According to PBEsol ΔSCF on r²SCAN+rVV10 geometries, a surface Si atom (bonded to 3 Si, and to In of the adsorbate; level with the adsorbate-free surface's top heavy atom) beside the adsorbed product of the step Si-H* + InMe3 → Si-InMe2* + CH4 on Si(100)-(2×1):H with H–Si–Si–H dimers (surface coverage 0.85 nm⁻²) (remark: its lab check passed, but had no case like this; the product may have lower forms) has a Si 2p3/2 binding energy (referenced to the vacuum level of the adsorbate-free surface, calibrated to one measured line) of 103.89 eV and an EB(Si 2p3/2) − EB(substrate Si 2p3/2) of -0.10 eV.